Computed values

compound	symmetry	case	method	remark	result
corundum (Al2O3)	-	germanium–germanium defect pair (GeAl–GeAl), most stable geometry for each charge state	r2SCAN	the pair may not be bound; not checked against measurements	defect relaxation volume in charge state -2 at EF = E_VBM 24.8 Å³; Ω_rel for q = -2 with EF at the conduction-band minimum 8.9 Å³; dΔE_f/dε for (001) in-plane biaxial strain (positive in tension), q = -2, εF = 0 at the VBM -973 meV/%; rate of change of the formation energy with uniaxial-stress tensile strain along [100], q = -2, Fermi energy at the valence band edge, lowest value over orientations -372 meV/%; max ∂E_form/∂ε for [100] uniaxial stress, tension positive, maximum taken over orientations, charge state q = -2, εF = VBM -328 meV/%
amorphous In-Ga-Zn-O (In:Ga:Zn = 5:1:6)	-	In atom (bonded to 6 O; 3.94 Å from the defect) at an O vacancy with one H 2.0 Å away (charge -1; as H on metal; the missing O was bonded to 1 In, 1 Ga and 1 Zn; the metals nearest to the vacant site are Zn at 1.6 Å, Ga at 1.7 Å, In at 2.3 Å, Zn at 3.4 Å and In at 3.4 Å)	r2SCAN	not checked against measurements; a learned potential made the glass; it may ionize in a larger cell; metals trap two of the electrons, and in HSE06 such forms are almost never as stable as charge +1; without the cell's charged background, about 0.2 eV higher per unit of positive charge; with the core hole its sign may differ	initial-state In 1s core-level shift (CLS) from the mean In binding energy in the defect-free film 0.06 eV; In 1s BE shift (initial state only, same atom, defective minus pristine) -0.26 eV
Si dangling bond (backed by three C) with added NH2 near the interface of nitrided SiO2 on the polar faces of 4H-SiC	-	0.7 Å into the 4H-SiC from interface 1 (4H-SiC Si face (0001), SiO2 nitrided)	HISS	one site in one model; shallow levels aren't counted; a lower structure may be missing; its depth differs with its charge	charge state stable throughout the bandgap of 4H-SiC 0.00 e
monoclinic ZrO2	P21/c	interstitial O, net spin 0 μB at charge +2 and 1 μB at charge +1	HISS	a lower electronic state was found; one charge is never the lowest (negative U); the host also self-traps holes; such values missed their lab check	vertical absorption energy for exciting a valence band electron to the defect at charge +2 5.93 eV
the reaction Mo(CH2CHCH2)Cp(CO)2* → Mo(CH2CHCH2)Cp(CO)* + CO* on Mo(321) precovered with 10.8 H per nm²	-	1.67 nm² cell	harmonic transition-state theory on RPBE//rev-vdW-DF2	the saddle has no imaginary mode on a rigid slab; may be too fast, as any rise to the separated fragments isn't counted	log10(reaction probability per collision from the gas) at 300 °C, site blocking by the layer ignored -13.4
Ta–Hg pair (neutral atoms, isolated)	-	head-on impact, CM-frame energies, lowest electronic state obtained	scalar-relativistic Hartree-Fock	not checked against measurements; lacks spin-orbit coupling, which matters here	minimum interatomic separation R_min in a collision at 1 eV 2.508 Å; minimum interatomic separation R_min in a collision at 3 eV 2.213 Å; minimum interatomic separation R_min in a collision at 10 eV 1.879 Å; minimum interatomic separation R_min in a collision at 30 eV 1.575 Å; minimum interatomic separation R_min in a collision at 100 eV 1.265 Å
H-Si(110) surface with each top Si atom singly terminated	-	etch step (*Si)(*SiH)2SiH + Br2(g) → (*SiH)2SiHBr + *SiBr (Br2 breaking the Si-Si back bond), 1.25 nm² surface cell	r²SCAN+rVV10	not checked against measurements	energy of the product state with respect to the non-interacting reactants -1.57 eV
amorphous In-Zn-O with In:Zn = 1:5	-	H atom (of a hydroxyl; nearest O at 0.982 and 1.84 Å; its O has Zn at 1.93 Å (which has 4 O), Zn at 1.97 Å (4 O)) at interstitial H (charge +1; as a hydroxyl; nearest metals Zn at 2.4 Å, Zn at 2.6 Å, Zn at 2.6 Å, Zn at 2.8 Å and Zn at 2.9 Å)	r2SCAN	such values missed their lab check, which had only other elements; a learned potential made the glass; includes a lasting rearrangement of the glass	²H QCC (C_Q) 0.240 MHz; η (EFG) 0.05
monoclinic HfO2	P21/c	scandium–scandium defect pair (ScHf–ScHf), charge 0, atom: Sc with 6 O at 2.06 to 2.25 Å, part of the defect	r2SCAN	-	QTAIM atomic charge of Sc in the ground state 2.10 e
reaction Ti(CH3CH(CH3)O)* → Ti(CH3CH(CH2)O)* + H* on Si/Ti-terminated Ti5Si3(0001)	-	-	harmonic transition-state theory on RPBE//rev-vdW-DF2	the program warned about an electronic state	base-10 logarithm of the forward reaction rate constant in s⁻¹ at 200 °C 4.1; base-10 logarithm of the forward reaction rate constant in s⁻¹ at 300 °C 5.5; base-10 logarithm of the forward reaction rate constant in s⁻¹ at 400 °C 6.6; log10(k_rev/s⁻¹) at 300 °C, per site at unit coverages -3.5
InSb (F-43m) with Si on 6.25% of the Sb sites (9.0×10²⁰ cm⁻³)	-	periodic array of neutral dopants, at the undoped r2SCAN+rVV10 lattice, no spin-orbit coupling	r2SCAN	not checked against measurements	energy difference between the valence band edge and the Fermi level (Ev − EF) 0.300 eV; conduction band edge energy measured from the Fermi level 0.409 eV
single Sb atom adsorbed on Os(0001)	-	-	r²SCAN+rVV10	this method missed its lab check on barriers	activation energy for adatom hopping along the easiest direction 0.232 eV